Simulation summary

Task: estimate the PET-OMAD-S+D3(BJ) (machine-learned potential) result for monoclinic NbRb3Se3Te in #9.
Answer: Hill-averaged shear modulus GH 8.37 GPa, Young's modulus (Voigt–Reuss–Hill average) 21.76 GPa, maximum phonon frequency at Γ (simulation cell) 326.9 cm-1, ΔE relative to the R3m configuration 7.362 meV atom⁻¹, Poisson's ratio (Voigt–Reuss–Hill average) 0.300 and longitudinal acoustic velocity (polycrystalline average) 2.581 km s⁻¹

Task: estimate the LDA (VWN) result for cubic InRu2Ta in #225.
Answer: avg. Fermi velocity vF 2.772 10⁵ m/s

Q: What does HSE06 give for trigonal InCu2BiCo2 in #156?
A: The electronic density of states near the Fermi level (within about 0.2 eV) is 0.326 states/eV per atom, the spin polarization P close to the Fermi level is -14.88 % and the largest single-site spin moment (m_max) is 1.870 Bohr magnetons.

Q: What does r2SCAN give for orthorhombic CuMoNbTi in #47 (+1% biaxial strain in the (001) plane)?
A: The computed energy band gap is 0.0 eV.

Q: What does PBEsol give for monoclinic PtPd4Mn in #12?
A: The unit cell dimension a is 4.739 Å, the lattice parameter b is 8.194 Å, the lattice parameter c is 4.736 Å, the theoretical density is 12.94 g cm⁻³, the average nearest-neighbour interatomic distance is 2.718 Å and the β (conventional cell) is 109.4 degrees.

Task: estimate the r2SCAN result for tetragonal Sn2ZnBeAs4 in #82.
Answer: conduction-band effective mass 0.06 m₀

Task: estimate the PBEsol result for tetragonal InAg4Mn3 in #139 (on the lattice of Mn3Pd4In).
Answer: average nearest-neighbour interatomic distance 2.678 Å and ⟨d⟩ from the Ag site to its 12 NNs 2.781 Å

Task: estimate the BEEF-vdW result for tetragonal Ga2CuFe in #123.
Answer: electronic density of states near the Fermi level (within about 0.2 eV) 0.614 states/eV per atom, avg. Fermi velocity vF 3.719 10⁵ m/s, spin polarization P close to the Fermi level -47.79 % and largest single-site spin moment (m_max) 1.836 Bohr magnetons

Task: estimate the PBEsol result for tetragonal Lu2PBi in #129 (remark: doubtful: the cell is unstable against strain in DFT).
Answer: single-crystal elastic constant C11 -140.2 GPa, single-crystal elastic constant C12 254.8 GPa, single-crystal elastic constant C13 33.56 GPa, single-crystal elastic constant C33 87.30 GPa and single-crystal elastic constant C44 4.67 GPa

Q: What does PET-OMat-S (machine-learned potential) give for tetragonal GaNi4Sc5 in #123?
A: The lowest optical phonon frequency at Γ (imaginary shown as negative) is 58.13 cm-1.

Task: estimate the r2SCAN result for Nb2TaVGe2 in Immm (on the lattice of Hf2TaVGe2).
Answer: average nearest-neighbour interatomic distance 2.695 Å and ⟨d⟩ from the Nb site to its 5 NNs 2.738 Å

Task: estimate the HSE06+D3 result for triclinic C14H14N4O6 in #2 (+1.2% uniaxial strain along [010]).
Answer: computed Eg (direct) 3.584 eV, strain-induced change in total energy 0.009 meV atom⁻¹ and σ_uniaxial (tensile > 0) 0.109 GPa

Task: estimate the MACE-MPA-0 (machine-learned potential) result for Sr2LuBiO6 in C2/m.
Answer: enthalpy of formation -2.6 eV per atom

Task: estimate the TASK result for hexagonal Ir7V in #187.
Answer: electronic density of states near the Fermi level (within about 0.2 eV) 0.817 states/eV per atom

Q: What does PET-OMat-S (machine-learned potential) give for monoclinic Bi4Se3 in #12?
A: The compression modulus is 17 GPa.

Q: What does PBEsol give for orthorhombic NiCoFe5Mn in #71 (+1.5% biaxial strain in the (001) plane)?
A: The electronic density of states near the Fermi level (within about 0.2 eV) is 1.157 states/eV per atom, the spin polarization P close to the Fermi level is -6.76 %, the largest single-site spin moment (m_max) is 2.433 Bohr magnetons and the direction-averaged in-plane stress σip (positive for tension) is 3.442 GPa.